Computed values

Ba₂Ge₃PdZn₄ (#21), substitutional Ga on the Zn site (site 1 of 3), substituted fraction x = 1/12 / PBEsol / substitution energy: -0.14 eV